Calculated properties

* HfSiO4 (I-4m2): PBEsol lowest zone-center optical phonon frequency (negative if imaginary) 162.0 cm^-1, mean clamped-ion dielectric constant 3.891; vs experimental value: HfSiO4 (phase not stated): electronic permittivity 3.8
* GdPtHgCd (F-43m): LDA+U DOS within ~0.2 eV of EF 0.572 states/eV per atom, mean magnitude of the group velocity on the Fermi surface 7.086 10⁵ m/s, DOS spin polarization near EF 5.19 %, largest on-site spin moment 6.942 μ_B
* GaSn2 (P2): r2SCAN (remark: doubtful) DOS within ~0.4 eV of EF 0.420 states/eV per atom
* Cd4Zn2SSe5 (P3m1), under biaxial strain of -1% in the (0001) plane: r2SCAN theoretical minimum vertical band gap 1.126 eV